First-principles data

formula; system; method; remark; d(N_ads–Si_surf), shortest [Å]; d(H_ads–N_surf), shortest [Å]; net Bader charge of the adsorbed molecule [e]
a-Si3N4 surface bearing 4.3 NH2 groups and 4.3 NH groups per nm²; butylamine adsorbed, 1.16 nm² supercell; r²SCAN+rVV10; "one patch of a glass that a learned potential made; the slab has a lower form"; 2.08; 2.15; -0.01